| Crystal | Case | Method | Remark | Net Ru growth per cycle (200 °C) [atoms/nm²] | Net Ru growth per cycle (300 °C) [atoms/nm²] | Net Ru growth per cycle (400 °C) [atoms/nm²] |
|---|---|---|---|---|---|---|
| thermal ALD of Ru on Ru(0001) from Ru(CO)5, then N2H4 | doses: 10 Pa for 2 s then 100 Pa for 10 s, with 5 s purges | a mean-field microkinetic model on rev-vdW-DF2 (worse than guessing on published processes) | this model missed its lab check; the model has no sink for the precursor's carbon, so any that stays limits growth; unlimited, CVD-like growth from an endless supply of gas, with solid C favoured | 2000 | 130000 | 130000 |